Calculated properties

RbTi2(PO4)3 (space group R-3c), at 300 K
functional: r²SCAN
frequency below which phonons contribute 50% of κ<sub>L</sub>: 115 cm-1
frequency below which phonons contribute 90% of κ<sub>L</sub>: 366 cm-1

Y6TeO12 (space group R-3), at 300 K
functional: r²SCAN
frequency below which phonons contribute 50% of κ<sub>L</sub>: 70 cm-1
frequency below which phonons contribute 90% of κ<sub>L</sub>: 156 cm-1

rhabdophane-type LaPO<sub>4</sub>, T = 600 K
functional: r²SCAN
frequency below which phonons contribute 50% of κ<sub>L</sub>: 53 cm-1
frequency below which phonons contribute 90% of κ<sub>L</sub>: 219 cm-1

BiPtSbO6 (space group P-31c, trigonal), 600 K
functional: r²SCAN
frequency below which phonons contribute 50% of κ<sub>L</sub>: 57 cm-1
frequency below which phonons contribute 90% of κ<sub>L</sub>: 195 cm-1

La3MnAlS7 (space group P63), at 300 K
functional: r²SCAN
frequency below which phonons contribute 50% of κ<sub>L</sub>: 37 cm-1
frequency below which phonons contribute 90% of κ<sub>L</sub>: 90 cm-1

CaTaAsO<sub>6</sub> (space group No. 163), T = 300 K
functional: r²SCAN
frequency below which phonons contribute 50% of κ<sub>L</sub>: 63 cm-1
frequency below which phonons contribute 90% of κ<sub>L</sub>: 150 cm-1

Nd<sub>4</sub>O<sub>4</sub>Se<sub>3</sub> (space group No. 38), T = 300 K
functional: r²SCAN
frequency below which phonons contribute 50% of κ<sub>L</sub>: 54 cm-1
frequency below which phonons contribute 90% of κ<sub>L</sub>: 175 cm-1

gadolinium lutetium oxide Gd<sub>5</sub>Lu<sub>3</sub>O<sub>12</sub> (space group No. 24), T = 300 K
functional: r²SCAN
frequency below which phonons contribute 50% of κ<sub>L</sub>: 46 cm-1
frequency below which phonons contribute 90% of κ<sub>L</sub>: 105 cm-1

CaGeSeO<sub>6</sub> (space group No. 149), T = 600 K
functional: r²SCAN
frequency below which phonons contribute 50% of κ<sub>L</sub>: 101 cm-1
frequency below which phonons contribute 90% of κ<sub>L</sub>: 254 cm-1

BaAu<sub>2</sub>GeS<sub>4</sub> (space group No. 20), T = 600 K
functional: r²SCAN
frequency below which phonons contribute 50% of κ<sub>L</sub>: 28 cm-1
frequency below which phonons contribute 90% of κ<sub>L</sub>: 71 cm-1

magnesium nickel niobium oxide Mg<sub>2</sub>NiNb<sub>2</sub>O<sub>8</sub> (space group No. 15), T = 600 K
functional: r2SCAN+U
frequency below which phonons contribute 50% of κ<sub>L</sub>: 74 cm-1
frequency below which phonons contribute 90% of κ<sub>L</sub>: 319 cm-1

lanthanum molybdenum oxide La<sub>2</sub>MoO<sub>6</sub> (space group No. 142), T = 300 K
functional: r²SCAN
frequency below which phonons contribute 50% of κ<sub>L</sub>: 65 cm-1
frequency below which phonons contribute 90% of κ<sub>L</sub>: 390 cm-1

Li<sub>6</sub>Gd(BO<sub>3</sub>)<sub>3</sub> (space group No. 14), T = 300 K
functional: r²SCAN
frequency below which phonons contribute 50% of κ<sub>L</sub>: 53 cm-1
frequency below which phonons contribute 90% of κ<sub>L</sub>: 112 cm-1

CuBS2 (space group I-42d), at 300 K
functional: r²SCAN
frequency below which phonons contribute 50% of κ<sub>L</sub>: 54 cm-1
frequency below which phonons contribute 90% of κ<sub>L</sub>: 101 cm-1

gold fluoride AuF<sub>2</sub> (space group No. 71), T = 300 K
functional: r2SCAN+rVV10
frequency below which phonons contribute 50% of κ<sub>L</sub>: 56 cm-1
frequency below which phonons contribute 90% of κ<sub>L</sub>: 139 cm-1

alpha-CaF<sub>2</sub>, T = 600 K
functional: r²SCAN
frequency below which phonons contribute 50% of κ<sub>L</sub>: 134 cm-1
frequency below which phonons contribute 90% of κ<sub>L</sub>: 275 cm-1